Calculated properties

[r²SCAN] a Si vacancy with added 2 H near the interface of pseudomorphic Si0.5Ge0.5 on Si(001), 3.4 Å into the Si from interface 1 (remark: one site in one model; this method missed its lab check): Si–H bond length in charge state 0 = 1.478 Å, harmonic Si–H stretching wavenumber in charge state 0 = 2224 cm⁻¹, anharmonic ν(Si-H), q = 0 = 2142 cm⁻¹, harmonic Si–²H stretching frequency, charge state 0 = 1600 cm⁻¹, anharmonic Si-deuterium stretching vibrational frequency in the 0 charge state = 1558 cm⁻¹
[harmonic transition-state theory on rev-vdW-DF2] the reaction Al(N(CH3)2)3* + CuCl* → Al(N(CH3)2)3Cl* + Cu* on Al/Cu-terminated θ-CuAl2(101) (remark: this method missed its lab check on barriers; the surface itself rearranges): lg(k_f/s⁻¹) at 200 °C, site-normalised, unit coverages = -0.9, lg(k_f/s⁻¹) at 300 °C, site-normalised, unit coverages = 1.3, lg(k_f/s⁻¹) at 400 °C, site-normalised, unit coverages = 2.9, common logarithm of the rate constant of the back reaction in s⁻¹ per site, at 300 °C and unit coverages = 2.4
[DD-RSH-CAM] ordered AlSb0.125As0.875 (#216), substitutional Mo impurity at the Al site, ordered alloy, 16e site, first shell of 3 As and 1 Sb atoms, mean neighbour distance 2.49 Å: nearest-neighbor Mo-As distance (charge state +1) = 2.47 Å, distance of the Mo atom from the lattice site, charge +1 = 0.11 Å, nearest-neighbor Mo-As distance (charge state 0) = 2.50 Å, distance of the Mo atom from the lattice site, charge 0 = 0.23 Å, nearest-neighbor Mo-As distance (charge state -1) = 2.55 Å, distance of the Mo atom from the lattice site, charge -1 = 0.22 Å
[transition-state theory on r²SCAN+rVV10] p-OSG (SiCOH) with 2 CH3 per 3 Si (cell composition Si27C18O45H54), reaction Si-CH3 + HBr → Si-Br + CH4 of one molecule with one Si-CH3 bond, representative scissile bond of 1.84 Å, attacked Si center bearing 3 O and 1 C, departing C bearing 3 H and 1 Si, angled 110°, 111° and 112° from that bond (remark: not checked against measurements; the glass is a bond-switching model; may be several orders of magnitude too high; no tunnelling or back reaction): log₁₀ of the elementary-step rate constant in s⁻¹ once the molecule has reached the bond, at 25 °C = -19.2, log₁₀ of the pseudo-first-order rate constant per bond in s⁻¹, in equilibrium with gas at 1 bar and 25 °C = -20.5